Computed values

compound & method & heat of formation [eV/atom] \\
\hline
corundum-type Co2O3 & r²SCAN+U & -1.2 \\